LiMn2HF4 in I41/amd, tetragonal | r²SCAN+U | maximum local magnetic moment 4.18 Bohr magnetons | magnetisation μ0M 0.00 T | energy of the lowest non-ferromagnetic order relative to the ferromagnetic state -32.9 meV per magnetic atom
PbNi3O6 in P-1, triclinic | r²SCAN+U | calculated direct gap Eg^dir 0.96 eV
Cs2LiMoCl6 in R-3, rhombohedral, double counting: following, kelvin: 600 | PBEsol+DMFT at 600 K | magnetic-ion contribution to the states at the poorer edge of that gap 0.0 %
Cs2AsF5 in Cm, monoclinic | DFT (r2SCAN) | calculated energy gap 5.2 eV
Ba2PI in R-3m | DFT (PBE) | average volume per atom 41 Å^3/atom
chalcopyrite AgGaSe2 in I-42d | r²SCAN+D4 | volumetric mass density 5.68 g/cm^3 | formation energy with respect to competing phases -33 meV atom⁻¹; vs observed: density = 5.84 g/cm³ (chalcopyrite, X-ray)
chalcopyrite ZnSnAs2 | DFT (PBE) | ΔHf -0.2 eV/atom; vs observed: formation enthalpy = -58.6 kJ/mol
CdP2 in Pna21 | DFT (PBE) | net magnetic moment μ 0.0 Bohr magnetons per atom
TlNbF6 in R-3, rhombohedral, nonmagnetic calculation | r²SCAN+U | average volume per atom 19 Å^3/atom
LiSn2Te3 in P-3m1, trigonal | DFT (r2SCAN) | average volume per atom 29 Å^3/atom
RbF3 in R-3m, rhombohedral | DFT (r2SCAN) | net magnetic moment μ 0.0 Bohr magnetons per atom
NaNbOCl4 in P1, triclinic | rev-vdW-DF2 | calculated difference between the minimum direct gap and the fundamental band gap of the freestanding monolayer 0.01 eV | monolayer ionization potential 8.17 eV | vacuum-level shift from one side of a freestanding layer to the other 0.00 eV | calculated band gap shift of the free-standing single layer relative to the bulk 0.06 eV | net sheet magnetisation of a free-standing layer 0 μB per nm²
LiFeCl3 in Amm2, orthorhombic | r²SCAN+U | maximum local magnetic moment 3.60 Bohr magnetons | magnetisation μ0M 0.23 T | energy of the lowest non-ferromagnetic order relative to the ferromagnetic state -10 meV per magnetic atom
BaLaCoPtO6 in R-3, rhombohedral | r²SCAN+U | volumetric mass density 7.87 g/cm^3 | formation energy with respect to competing phases 45 meV atom⁻¹ | total density of states (TDOS) at EF 0.32 per eV per atom
CsBa2Cl5 in I4/mcm | hybrid DFT (HSE06) | calculated energy gap 6.2 eV
HgTi2OTe2 in P4/mmm, tetragonal | DFT (r2SCAN) | net magnetic moment μ 0.0 Bohr magnetons per atom